Simulation summary

crystal  case  theory  remark  ΔE‡ (from the adsorbed state) [eV]
hydroxylated β-Ga2O3 substrate, (010) face, OH site density 5.8 nm^-2 (terminal) and 5.8 nm^-2 (bridging)  reaction O-H* + In(NMe2)3 → O-In(NMe2)2* + HNMe2 (first ligand exchange), surface cell area 1.37 nm²  HSE06-D3(BJ)//r2SCAN+rVV10  r2SCAN+rVV10 missed its lab check on barriers; a barrierless path may exist; a more strongly bound state lies off this path  0.34